Computed values

| compound | symmetry | case | theory | electron affinity [eV] |
|---|---|---|---|---|
| BeCl2 | P-3m1 | sheet, 4 layers | rSCAN | 1.59 |